{"formula": "Zr2LaNaO6", "sg": "R3", "case": "lattice parameters set to NaLaTi2O6 values", "xc": "r²SCAN", "average electron effective mass [m0]": 1.71}
{"formula": "LaGeO2Br", "sg": "I4mm", "xc": "revTPSS", "average electron effective mass [m0]": 0.57}